crystal & symmetry & theory & DOS at the Fermi level (SOC included) [per eV per atom] \\
\hline
Y5Te & P4/mmm & DFT (r2SCAN) & 0.82 \\